DFT results

Q: What does transition-state theory on RPBE//r2SCAN+rVV10 give for the reaction PH2* → PH* + H* (decomposition of an adsorbed fragment; the group's H moves to a surface Si atom that is two bonds from its site, and its P atom bonds to a surface Si atom that is bonded to its site) at the two atoms of one dimer (Si-PH2 and Si-H) on otherwise clean Si(001)-2×1, with one P atom in the nearest like top site that isn't bonded to the site (2.36 nm² cell) (remark: r2SCAN+rVV10 missed its lab check on barriers; a bare dimer is flat rather than buckled in some state; a structure isn't fully relaxed; its electronic state is in doubt)?
A: The lg(k/s⁻¹) at 400 °C is 5.3, the lg(k/s⁻¹) at 600 °C is 6.9, the lg(k/s⁻¹) at 800 °C is 8.0 and the lg(k/s⁻¹) at 1000 °C is 8.7.

Task: estimate the rev-vdW-DF2 result for atomic C adsorbed on Rh(211) (remark: this method missed its lab check).
Answer: formation energy w.r.t. CH4(g) + H2(g) 0.93 eV

Task: estimate the r2SCAN+rVV10 + spin-orbit coupling result for substitutional Cl on the Se site in freestanding GaSe monolayer (remark: such values missed their lab check).
Answer: (+1/0) charge transition level above the VBM 1.60 eV, (+1/0) charge transition level below the CBM 0.97 eV, defect level ε(+1/0) with respect to the vacuum level -4.46 eV, (0/−1) charge transition level above the VBM 1.86 eV, (0/−1) charge transition level below the CBM 0.71 eV and defect level ε(0/-1) with respect to the vacuum level -4.20 eV

Q: What does PBEsol ΔSCF on r2SCAN+rVV10 geometries give for a C atom (in C6H18N3Si; bonded to 3 H and N; C-N 1.48 Å; one of 5 alike) of reacted SiH(NMe2)3 (split into C6H18N3Si (on Ru) and H (on Ru)) on Ru(0001) (clean surface) (surface concentration Γ = 0.99 nm⁻²) (remark: not checked against measurements; other products may be lower)?
A: The E_B(C 1s) + Φ(adsorbate-free surface) − E_B(C 1s, C bonded to 3 H and N in gas-phase SiH(NMe2)3) is -0.60 eV.